{"compound": "CoGaZr4 (101)", "space_group": "P4/mcc, tetragonal", "system": "8.3 Å film", "method": "HSE12s", "work function [eV]": 3.58}
{"compound": "MoRh2", "space_group": "Pnma, orthorhombic", "system": "substitutional iron on the rhodium site (FeRh) (site 1 of 2), 1 in 16", "method": "PET-OMat-S (machine-learned potential)", "ΔE_sub [eV]": 0.73}